According to r²SCAN shifted to the HSE06 gap, Na₂AgAlAs₂ (Ibam) has a long-wavelength refractive index of 3.02, an ion-clamped dielectric constant of 9.12, a n(589 nm) of 3.64, a long-wavelength birefringence of 0.294, a birefringence at 589 nm of 0.584 and an E_onset (direct absorption, α = 1/μm) of 1.37 eV.

According to r²SCAN shifted to the HSE06 gap, Hg(HF2)2 (Fddd) has a long-wavelength refractive index of 1.55, an ion-clamped dielectric constant of 2.41, a n(589 nm) of 1.57, a long-wavelength birefringence of 0.062, a birefringence at 589 nm of 0.064 and an Abbe number (ν_d) of 54.